Calculations on the gas-phase reaction Si(CH3)3(NHSi(CH3)3) + SiH(OSiH3)3 → Si(CH3)3(Si(OSiH3)3) + Si(CH3)3(NH2) (second reactant: a molecular model of a hydride; surface modeled: silica) with ωB97X-D3(BJ) yield a reacting Si-N bond length in reactant 1 of 1.73 Å, a Mayer bond order (MBO) of the reactive Si–N bond in the first reactant of 1.08, a q(Si) at the reaction center of reactant 1 (Hirshfeld) of 0.42 e, a d(H–Si) of the reacting bond in the second reactant of 1.47 Å and a MBO(H–Si) for the reacting bond in the second reactant of 0.97.